Computed values

When Zr<sub>3</sub>SSe<sub>5</sub> (space group P3m1, trigonal) (at 1 GPa) is calculated with HSE06+D3(BJ), the computed min. direct gap is 1.412 eV.
We ran evGW0@r2SCAN on tetragonal scheelite bismuth vanadate (+2% uniaxial deformation along [001]) and found that its computed min. direct gap is 3.880 eV.
When ScInN2 (space group P3m1) (at 4 GPa) is calculated with DFT-HSE06, the computed min. direct gap is 2.563 eV.
When wolframite-type GaTaO4 (space group P2/c) (-0.5% uniaxial strain along [100]) is calculated with TASK, the computed min. direct gap is 4.954 eV.